First-principles data

Co5CuGa4 [P4/mmm], (101) surface, 11.1 Å film
functional: r2SCAN+rVV10
total magnetic moment per atom: 0.51 μB/atom